First-principles data

C1 Nb1 O1 V1 [#160], (11-20)-oriented surface, 6.1 Å thick / MACE-MPA-0 (machine-learned potential) / specific surface energy 1.62 J/m²
Nb1 Se4 W1 [#187], neutral tungsten-on-selenium antisite (next to 3 Nb), calculated in a cell of 24 atoms / rVV10 / average nearest-neighbor outward relaxation at the defect site -0.119 angstrom / largest host-atom relaxation distance 0.136 angstrom
Cu3Au-type ZrIr3 / GGA-PBEsol / electronic density of states near the Fermi level (within about 0.2 eV) 0.711 states/eV per atom / mean Fermi velocity ⟨vF⟩ 5.003 10⁵ m/s
Li1 S6 Ti3 [#164], neutral missing lithium atom, calculated in a cell of 40 atoms / GGA-PBEsol / electronic density of states near the Fermi level (within about 0.4 eV) 0.314 states/eV per atom